According to r2SCAN molecular dynamics, one impact of a neutral 50 eV Ar atom on Si(100)-(2×1):H with one H per dimer Si atom (75° from the surface normal, b = 1.61 Å from H (1.4 Å above the top) and b = 0.75 Å from H (1.4 Å above the top), T_slab = 0 K, depth below the uppermost host atom, negative above) (remark: one trajectory, not a mean) has a projectile kinetic energy at 0.8 fs of 50.00 eV, a projectile kinetic energy at 5 fs of 49.99 eV, a projectile kinetic energy at 9.2 fs of 49.98 eV, a projectile kinetic energy at 13.4 fs of 49.99 eV, a projectile kinetic energy at 17.6 fs of 50.01 eV and a projectile kinetic energy at 21.7 fs of 50.03 eV.

At the r2SCAN molecular dynamics level, one impact of a neutral 50 eV Ar atom on fluorinated (-111) facet of m-HfO2 carrying 18.3 F per nm² (75° from the surface normal, b = 1.62 Å from F (0.6 Å above the top) and b = 1.93 Å from F (1.8 Å above the top), T_slab = 0 K, depth below the uppermost host atom, negative above) (remark: one trajectory, not a mean) shows a projectile kinetic energy at 25.9 fs of 49.66 eV, a projectile kinetic energy at 30.1 fs of 49.40 eV, a projectile kinetic energy at 51.8 fs of 45.93 eV, a projectile kinetic energy at 70.3 fs of 38.19 eV, a projectile kinetic energy at 88.8 fs of 37.03 eV and a projectile kinetic energy at 113 fs of 37.46 eV.